Computed values

compound	symmetry	system	method	remark	γ_surf [J/m^2]
Nb4W3	R-3m	(0001) surface, 6.5 Å film	HISS+SOC	doubtful: it includes the strain energy of another functional's geometry	3.96
CsNaZnS2(100) slab	C2/c, #15	10.0 Å slab	HSE06	-	0.48
Zr2NiCu	P21/m	(010) surface, 8.3 Å film	LDA	doubtful: it includes the strain energy of another functional's geometry	2.10
ordered Zr0.5Ti0.5As(11-20) slab	P6_3mc, #186	9.2 Å slab	HSE06	doubtful: it includes the strain energy of another functional's geometry	1.50
Co2V2O7	C2/m	(010) surface, 8.5 Å film	r2SCAN	doubtful: the cell isn't fully relaxed	0.64
ordered Hf0.5Ti0.5Ag(110) slab	P4mm, #99	4.7 Å slab	rev-vdW-DF2	doubtful: it includes the strain energy of another functional's geometry	1.71
KTlCl4	I41/a	(101) surface, 12.6 Å film	WC	-	0.12
Hf2CrN3(010) slab	Immm, #71	8.9 Å slab	PBEsol	-	1.35
CaAl2Si2-type BaMg2As2(11-20) slab	-	11.2 Å slab	HSE12s+SOC	doubtful: it includes the strain energy of another functional's geometry	0.73
LiTaCoAl	F-43m	(110) surface, 8.3 Å film	r2SCAN	-	2.32
Co2AgAl3(110) slab	P4/mmm, #123	10.0 Å slab	r2SCAN	doubtful: it includes the strain energy of another functional's geometry	1.84
LaCuS2(100) slab	Pnma, #62	7.2 Å slab	vdW-DF-C09	doubtful: it includes the strain energy of another functional's geometry	0.68
MnFeGe(100) slab	Pnma, #62	12.8 Å slab	HISS	doubtful: it includes the strain energy of another functional's geometry	1.43
ordered Li3As0.5Sb0.5(11-20) slab	P-6m2, #187	4.5 Å slab	PBEsol	-	0.53
RuGeSi(100) slab	P4/nmm, #129	10.2 Å slab	HISS+SOC	doubtful: it includes the strain energy of another functional's geometry	1.47
WRhPt(100) slab	I4mm, #107	6.9 Å slab	MS-PBEl	doubtful: it includes the strain energy of another functional's geometry	2.93